DFT results

HfO2: polar orthorhombic HfO2 with 2 Si and 2 H added, and 2 Hf removed, structure a02903
functional: PBEsol
E − E_initial: -2.27 eV

Si: silicon with 2 B and 1 F added, and 1 Si removed, in charge state −1, structure 96be7a
functional: PBEsol
E − E_initial: -1.49 eV